First-principles data

Compound	Space group	System	Functional	Result
CuAuSn	I4/mmm	-	r²SCAN	density of states within about 0.2 eV of the Fermi energy 0.277 states/eV per atom
CrB-type YGe	Cmcm	+1.2% shear strain between [010] and [100]	LDA	density of states within about 0.2 eV of the Fermi energy 0.493 states/eV per atom; ⟨v_F⟩ 4.590 10⁵ m/s; E(ε) − E(0) 0.541 meV atom⁻¹; shearing stress 0.668 GPa
Pb4CGe3	P-4m2	-	MS2	density of states within about 0.2 eV of the Fermi energy 0.247 states/eV per atom
ZnCoMn2	#99	-	HSE06	density of states within about 0.2 eV of the Fermi energy 0.315 states/eV per atom; spin polarization near the Fermi level -25.74 %; largest on-site spin moment 4.508 μB
AuLaAs	#109	-	HSE06	density of states within about 0.2 eV of the Fermi energy 0.407 states/eV per atom
Ga2Zn2YSr	#164	-	HISS	density of states within about 0.2 eV of the Fermi energy 0.313 states/eV per atom
Mg2Pt6C	Fm-3m	-	SCAN+rVV10	density of states within about 0.2 eV of the Fermi energy 0.133 states/eV per atom
AgLiAu6	#65	+0.75% strain applied along the [010] axis	r²SCAN	density of states within about 0.2 eV of the Fermi energy 0.272 states/eV per atom; E(ε) − E(0) 0.192 meV atom⁻¹; uniaxial normal stress (compression negative) 0.366 GPa
Ru4ZrMg	#216	-	LDA	density of states within about 0.2 eV of the Fermi energy 1.107 states/eV per atom
InTi4C2P	#187	-	HSE06	density of states within about 0.2 eV of the Fermi energy 0.373 states/eV per atom
In2PdPtTi2	#187	-	rSCAN	density of states within about 0.2 eV of the Fermi energy 0.688 states/eV per atom
Ti5W	#155	constrained to the WAl5 lattice	r²SCAN	density of states within about 0.2 eV of the Fermi energy 1.111 states/eV per atom
AlTiSi	#153	-	GGA-PBEsol	density of states within about 0.2 eV of the Fermi energy 0.780 states/eV per atom
SnZnTi2	#123	constrained to the Ti2ZnAl lattice	GGA-PBEsol	density of states within about 0.2 eV of the Fermi energy 0.832 states/eV per atom; ⟨v_F⟩ 3.135 10⁵ m/s; Drude plasma energy ħω_p averaged over directions 4.262 eV; unscreened plasma energy in the basal plane 4.731 eV; bare c-axis plasma frequency ω_p,c 3.119 eV; ρ × λ (directional average) 9.946 10⁻¹⁶ Ω m²
beta-GaCo	-	-	r2SCAN+SOC	density of states within about 0.2 eV of the Fermi energy 0.628 states/eV per atom
Mo3Ti	#71	-	r²SCAN	density of states within about 0.2 eV of the Fermi energy 0.622 states/eV per atom; ⟨v_F⟩ 5.152 10⁵ m/s
Mo2W	#2	-	HSE06	density of states within about 0.2 eV of the Fermi energy 0.387 states/eV per atom
In3SbP2As2	#38	-	r2SCAN+D4	density of states within about 0.2 eV of the Fermi energy 0.226 states/eV per atom
Cu5Sr	#216	-	AM05	density of states within about 0.2 eV of the Fermi energy 0.574 states/eV per atom
CrMoB2	#38	-	OFR2	density of states within about 0.2 eV of the Fermi energy 0.560 states/eV per atom; ⟨v_F⟩ 4.152 10⁵ m/s
NbHfSi2C4	#156	-2.25% equibiaxial strain in (0001)	MS2	density of states within about 0.2 eV of the Fermi energy 0.385 states/eV per atom
Ga3Rh	#221	-	LDA	density of states within about 0.2 eV of the Fermi energy 0.555 states/eV per atom
Au3NbTa	#63	-	AM05	density of states within about 0.2 eV of the Fermi energy 0.675 states/eV per atom
CuRhMo	#44	-	LDA	density of states within about 0.2 eV of the Fermi energy 0.647 states/eV per atom; ⟨v_F⟩ 4.473 10⁵ m/s; Drude plasma energy ħω_p averaged over directions 5.490 eV; ρ × λ (directional average) 8.611 10⁻¹⁶ Ω m²